DFT results

formula, symmetry, method, average volume per atom [Å³ per atom]
Ba3LaCrTc3O12, Pmm2, r²SCAN+U, 13
KHgBi, P63/mmc, r2SCAN, 37
ThCoGaH2, P-6m2, r²SCAN+rVV10, 13
NaOCN, Ima2, PBE, 15